Within r2SCAN shifted to the HSE06 gap, SnTi2CaO6 (space group Amm2) is found to have a refractive index na at 589 nm of 2.25, a n (E ∥ b, λ = 589 nm) of 2.30 and a RI at 589 nm (along c) of 2.30.